{"formula": "trigonal lithium metaniobate", "experiment": "bulk modulus = 114.9 GPa (trigonal, single crystal, 293 K, Hill average of single-crystal constants, adiabatic, resonance)", "xc": "r2SCAN meta-GGA", "bulk elastic modulus [GPa]": 117}